rhombohedral Mg4S3Te (No. 160)
functional: LDA+U
effective mass of electrons: 0.23 m_e